DFT results

## FeCo₃O₈ in R3̄, rhombohedral
PBE results
density of states within about 0.4 eV of the Fermi level: 0.666 states/eV per atom
spin polarisation near the Fermi level: 10.07 %
largest spin moment on one atom: 1.243 μB

## WMo₂N₃ in Cmc2₁, orthorhombic, at 10 GPa
r²SCAN results
density of states within about 0.4 eV of the Fermi level: 0.433 states/eV per atom

## ordered SnW₀.₅Mo₀.₅Se₄ in Imm2, orthorhombic, [001] axis strained by +2.4%, remaining dimensions unchanged
PBEsol results
density of states within about 0.4 eV of the Fermi level: 0.258 states/eV per atom

## AgO₂ in Fd3̄m, cubic, constrained to the CuO₂ lattice
PBE results
remark: doubtful
density of states within about 0.4 eV of the Fermi level: 1.028 states/eV per atom

## SbB₅N₆ in Amm2, orthorhombic
r2SCAN+D3(BJ) results
remark: doubtful
density of states within about 0.4 eV of the Fermi level: 0.218 states/eV per atom

## Ta6C5 in C2/m, on the lattice of Mo6C5
LAK results
density of states within about 0.4 eV of the Fermi level: 0.278 states/eV per atom

## InAl₅N₃As₃ in P3m1, trigonal
PBE results
density of states within about 0.4 eV of the Fermi level: 0.194 states/eV per atom

## TiVO₄ in Pc, monoclinic
WC results
remark: doubtful: the average over energy may be far from the value at the Fermi level itself, and can even change the other way
density of states within about 0.4 eV of the Fermi level: 0.364 states/eV per atom

## Na₂LiNi₃O₆ in P1̄, triclinic
PBEsol results
density of states within about 0.4 eV of the Fermi level: 0.347 states/eV per atom
spin polarisation near the Fermi level: 71.91 %
largest spin moment on one atom: 0.736 μB

## NbW₃S₇Se in Pm, monoclinic, +1.5% uniaxial strain parallel to [010]
PBE+D3(BJ) results
remark: doubtful
density of states within about 0.4 eV of the Fermi level: 0.231 states/eV per atom

## VWS₄ in P2₁/c, monoclinic, at 5 GPa
PBE results
density of states within about 0.4 eV of the Fermi level: 0.659 states/eV per atom
spin polarisation near the Fermi level: 52.09 %
largest spin moment on one atom: 1.873 μB

## ordered Hf₀.₁₂₅Zr₀.₇₅Ti₀.₁₂₅N in P2/m, monoclinic, -3% uniaxial strain parallel to [010]
PBEsol results
density of states within about 0.4 eV of the Fermi level: 0.316 states/eV per atom
energy relative to the unstrained cell: 12.97 meV/atom
uniaxial stress, positive in tension: -12.07 GPa

## Hf₃Ti₂Ga₃ in P6₃/mcm, hexagonal, +1.2% equibiaxial strain in (0001)
revPBE results
remark: doubtful: the average over energy may be far from the value at the Fermi level itself, and can even change the other way
density of states within about 0.4 eV of the Fermi level: 0.899 states/eV per atom

## TiTa₂NbO₈ in Immm, orthorhombic, at 6 GPa
LDA results
density of states within about 0.4 eV of the Fermi level: 0.509 states/eV per atom

## C₃Hf₃N₈ in Imm2, orthorhombic
r²SCAN results
density of states within about 0.4 eV of the Fermi level: 0.096 states/eV per atom

## Ta₅NbC₃N₃ in Imm2, orthorhombic
PBE results
density of states within about 0.4 eV of the Fermi level: 0.321 states/eV per atom

## HfZr₅N₆ in P2/m, monoclinic
PBE results
density of states within about 0.4 eV of the Fermi level: 0.317 states/eV per atom

## TaW₂MoSe₈ in P3m1, trigonal
PBE+D3(BJ) results
density of states within about 0.4 eV of the Fermi level: 0.200 states/eV per atom

## Th₂InH₄ in I4/mcm, tetragonal, constrained to the Th₂AlH₄ lattice
r2SCAN+SOC results
density of states within about 0.4 eV of the Fermi level: 0.229 states/eV per atom

## Zr₁₀Al₆O in P3̄1m, trigonal
PBE results
density of states within about 0.4 eV of the Fermi level: 0.869 states/eV per atom

## Li2Pt7Pd7 in C2, +1% biaxial strain in the (001) plane
PBEsol results
density of states within about 0.4 eV of the Fermi level: 1.040 states/eV per atom
energy relative to the unstrained cell: 3.139 meV/atom
mean in-plane stress, positive in tension: 3.604 GPa

## IrCo₂ in P3m1, trigonal, +0.5% uniaxial strain parallel to [11̄00]
PBE results
density of states within about 0.4 eV of the Fermi level: 1.162 states/eV per atom
largest spin moment on one atom: 1.721 μB
energy relative to the unstrained cell: 0.354 meV/atom
uniaxial stress, positive in tension: 1.788 GPa

## Mo₃Nb₃Al₂C₄ in P3̄m1, trigonal, -1.5% uniaxial strain parallel to [112̄0]
PBE results
density of states within about 0.4 eV of the Fermi level: 0.489 states/eV per atom
energy relative to the unstrained cell: 3.154 meV/atom
uniaxial stress, positive in tension: -5.147 GPa

## Hf₂NbTi₅Si₈ in Pmm2, orthorhombic, +2.4% equibiaxial strain in (010)
r²SCAN results
density of states within about 0.4 eV of the Fermi level: 0.515 states/eV per atom
energy relative to the unstrained cell: 8.925 meV/atom
mean in-plane stress, positive in tension: 3.834 GPa

## MoCrSb₄ in P2/m, monoclinic
LDA results
density of states within about 0.4 eV of the Fermi level: 0.870 states/eV per atom
largest spin moment on one atom: 2.379 μB

## Mn2HgSn in Pmmm, +4.5% biaxial strain in the (100) plane
PBE results
density of states within about 0.4 eV of the Fermi level: 0.689 states/eV per atom
largest spin moment on one atom: 3.642 μB
energy relative to the unstrained cell: 20.19 meV/atom
mean in-plane stress, positive in tension: 3.938 GPa

## Zr2CN in C2/m, -1.6% uniaxial strain along [010]
revPBE results
density of states within about 0.4 eV of the Fermi level: 0.280 states/eV per atom

## CoCu in P4/mmm, tetragonal
PBEsol results
density of states within about 0.4 eV of the Fermi level: 1.099 states/eV per atom
spin polarisation near the Fermi level: -68.71 %
largest spin moment on one atom: 1.625 μB
energy relative to the R-3m order: 39.95 meV/atom

## EuZnAlP₂ in Cm, monoclinic
PBEsol results
remark: doubtful
density of states within about 0.4 eV of the Fermi level: 0.492 states/eV per atom
spin polarisation near the Fermi level: 47.22 %

## Cd2SbBr in P3m1
PBE+D3 results
density of states within about 0.4 eV of the Fermi level: 0.233 states/eV per atom

## YBCO (YBa2Cu3O7), +2% uniaxial strain along [100]
PBEsol results
remark: doubtful
density of states within about 0.4 eV of the Fermi level: 0.337 states/eV per atom

## TiRu3O8 in Immm
PBE results
density of states within about 0.4 eV of the Fermi level: 0.636 states/eV per atom